Crystal; Theory; Remark; Result
cubic Co2MnSi(110) on a cubic SiGe(110) substrate; r2SCAN+rVV10; this method failed a lab check: work of separation; work per unit area to separate the interface into two free surfaces 3.31 J/m^2
orthorhombic perovskite-type CaSnO3(001) with a Re(0001) overlayer; r2SCAN+rVV10; this method failed a lab check: a work of adhesion's change between two substrates; "reversible work per unit area to separate the interface into two free surfaces 2.46 J/m^2; adhesion work (no more than twice the surface energy of the metal) 2.46 J/m^2; Young's contact angle 103 degrees"
F-43m ZnTe(111)B on P-3m1 Ge2Sb2Te5(0001); r2SCAN+rVV10; -; "work per unit area to separate the interface into two free surfaces 0.370 J/m^2; shortest interfacial contact distance 2.69 Å; interface dipole 1.34 eV"
P63/mmc WSe2(0001) on P3121 Te(10-10); r2SCAN+rVV10; -; "work per unit area to separate the interface into two free surfaces 0.282 J/m^2; shortest interfacial contact distance 3.49 Å; interface dipole -0.00950 eV"
F-43m ZnTe(100) on I-42d CuInTe2(001), fit 2; r2SCAN+rVV10; -; "work per unit area to separate the interface into two free surfaces 1.60 J/m^2; shortest interfacial contact distance 2.57 Å; interface dipole 0.0660 eV"
cubic RbF(100) on a cubic BaSnO3(100) substrate; r2SCAN+rVV10; -; "work per unit area to separate the interface into two free surfaces 1.82 J/m^2; shortest interfacial contact distance 2.12 Å; interface dipole -2.14 eV"
P63/mmc Mg(10-10) on P-3m1 ZrTe2(0001); r2SCAN+rVV10; -; "work per unit area to separate the interface into two free surfaces 0.779 J/m^2; shortest interfacial contact distance 2.77 Å; contact potential across the interface -1.29 eV"
P42/mnm RuO2(100) on P-3m1 Tm2O2S(0001); r2SCAN+rVV10; this method failed a lab check: work of separation; work per unit area to separate the interface into two free surfaces 1.70 J/m^2
two-layer Sb2Te3; r2SCAN+rVV10; this method failed a lab check: work of separation; energy per unit area required to separate the layers 0.323 J/m^2
Fm-3m CdO(100) on P63/mmc WSe2(0001); r2SCAN+rVV10; -; "work per unit area to separate the interface into two free surfaces 0.531 J/m^2; shortest interfacial contact distance 3.02 Å; interface dipole 0.0631 eV"
hexagonal Ru(10-11) on a tetragonal LaCuOSe(101) substrate; r2SCAN+rVV10; this method failed a lab check: work of separation; work per unit area to separate the interface into two free surfaces 2.10 J/m^2
cubic K2Pt(111) on a tetragonal InGaSb2(100) [zincblende (110)] substrate; r2SCAN+rVV10; -; "work per unit area to separate the interface into two free surfaces 0.462 J/m^2; shortest interfacial contact distance 2.56 Å; interface dipole -2.25 eV"
fcc Al(100) on an orthorhombic SrHfO3(001) substrate, lattice match 4; r2SCAN+rVV10; this method failed a lab check: work of separation; work per unit area to separate the interface into two free surfaces 1.34 J/m^2
tetragonal BaNb4O6(100) on a monoclinic TiS3(001) substrate; r2SCAN+rVV10; this method failed a lab check: work of separation; work per unit area to separate the interface into two free surfaces 1.89 J/m^2
two-layer SiSb2Te4; r2SCAN+rVV10; this method failed a lab check: work of separation; energy per unit area required to separate the layers 0.343 J/m^2
Fm-3m BaF2(110) on I-42d CuAlS2(110); r2SCAN+rVV10; -; "work per unit area to separate the interface into two free surfaces 0.652 J/m^2; shortest interfacial contact distance 1.70 Å; interface dipole -1.74 eV"